Computed values

| compound | space group | case | method | remark | ΔE_f [eV] |
|---|---|---|---|---|---|
| CdCa2As2 | Cmc21, #36 | neutral V_As center (6-fold site), 30-atom host supercell, chemical potentials taken from the elemental phases | MACE-MPA-0+D3(BJ) (machine-learned potential) | - | 2.37 |
| MgZnO2 | P63mc | neutral O vacancy (next to 3 Mg and 1 Zn), 32-atom cell, from the pure elements | DFT-r2SCAN | - | 5.82 |
| Ga6Sr | P4/mmm, #123 | neutral V_Ga center (3-fold site), supercell of 28 atoms, under gallium-rich conditions | DFT-PBEsol | - | 1.12 |
| Ni5TiAs | P4/mmm, #123 | neutral As_Ni center (10-fold site), 28-atom host supercell, chemical potentials taken from the elemental phases | DFT-PBEsol | - | 1.42 |
| Cs2AsBr5 | I4mm | neutral Br vacancy (site 1 of 2), 32-atom cell, from the pure elements | DFT-r2SCAN | - | 1.75 |
| ordered YSc1.5Ga0.5N3 | C2/m, #12 | neutral O_i center, 36-atom host supercell, chemical potentials taken from the elemental phases | DFT (LDA) | doubtful: it includes the strain energy of another functional's geometry | -1.69 |
| Ti3Ga2N | P4132 | neutral Ga vacancy, 24-atom cell, from the pure elements | r²SCAN+SOC | - | 2.49 |
| Bi4La8SbTe3 | R-3m, #166 | neutral V_Te center, 32-atom host supercell, chemical potentials taken from the elemental phases | DFT-r2SCAN | - | 4.68 |
| CaMgIn | I4/mmm | neutral H interstitial, 30-atom cell, from the pure elements | MACE-MPA-0 (machine-learned potential) | - | -0.31 |
| ordered InSe0.75S0.25 | P-3m1, #164 | neutral V_S center, 48-atom host supercell, chemical potentials taken from the elemental phases | N12 | doubtful: it includes the strain energy of another functional's geometry | 2.32 |
| Ga6P4SbAs | C222, #21 | neutral As_P center (site 2 of 2), 48-atom host supercell, chemical potentials taken from the elemental phases | DFT-PBEsol | - | 0.13 |
| ordered In0.75Al0.25P0.625As0.375 | P1, #1 | neutral V_In center (site 2 of 6), 32-atom host supercell, chemical potentials taken from the elemental phases | TM | doubtful: it includes the strain energy of another functional's geometry | 3.82 |
| PtRhMo2 | Pmm2, #25 | neutral Pt_Rh center, 32-atom host supercell, chemical potentials taken from the elemental phases | DFT-r2SCAN | - | -0.37 |
| ordered Ba0.5Sr0.5TlI3 | R3, #146 | neutral Ba_Tl center (site 2 of 2), 30-atom host supercell, chemical potentials taken from the elemental phases | r²SCAN+D3(BJ)-ATM | doubtful: it includes the strain energy of another functional's geometry | -1.41 |
| Al4ZnNi2Hf | I4/mmm, #139 | neutral Hf_Zn center, 32-atom host supercell, chemical potentials taken from the elemental phases | r²SCAN+rVV10 | - | 0.45 |
| Y6Ge2BiTe3 | C2/m, #12 | neutral Bi_Ge center, 36-atom host supercell, chemical potentials taken from the elemental phases | DFT-PBEsol | doubtful: it relaxed to a cell whose proportions differ from the given one's by over 8% | 0.23 |